Computed values

Compound & Symmetry & Case & Functional & Remark & Formation energy [eV per atom] \\
\hline
SrRuGa3 & I4mm & - & OFR2 & - & -0.3 \\
monoclinic Mn2Mg2S3Te & Pm, #6 & - & DFT-PBEsol & - & -0.8 \\
tetragonal Y2La2O & P4/mmm, #123 & - & optB88-vdW & - & -1.3 \\
orthorhombic AlIn4P5 & Imm2, #44 & - & DFT-HSE06 & doubtful: it includes the strain energy of another functional's geometry & -0.4 \\
tetragonal Sc2La2Ge2N & I4/mmm, #139 & - & DFT (LDA) & - & -1.3 \\
BeZn2Te3 & P3m1 & - & rev-vdW-DF2 & - & -0.4 \\
triclinic Ge2AsPSe2 & P-1, #2 & - & DFT-r2SCAN & doubtful: it includes the strain energy of another functional's geometry & -0.1 \\
tetragonal Al2ZnZr & P4/mmm, #123 & - & DFT-HSE06 & - & -0.5 \\
CaCdF4 & Pmmn & 2 + 2 superlattice & DFT-PBEsol & - & -3.1 \\
tetragonal AgPt2Ru & P4/mmm, #123 & - & DFT-PBEsol & - & 0.0 \\
tetragonal Ba2SeTe & P4/mmm, #123 & - & vdW-DF2 & - & -2.0 \\
Na2LaBiTe4 & P2/m & - & DFT-PBEsol & - & -0.9 \\